formula, space group, case, method, remark, isotropic hyperfine interaction with the oxygen-17 nucleus [MHz], uniaxial hyperfine constant b of the oxygen-17 nucleus (A∥ = a + 2b) [MHz]
monoclinic HfO2, P21/c, "N on O's site next to Ta on Hf's site, charge -1, spin 1/2, on the O site with 4 Hf at a mean 2.20 Å, about C1 symmetry, nucleus: O with 2 Hf at 2.01 to 2.14 Å and 1 Ta at 2.05 Å, 2.05 Å from the atom with the most spin", r2SCAN on HSE06 geometries, in a test radical the isotropic part was over 25% off the all-electron value, -0.72, -3.73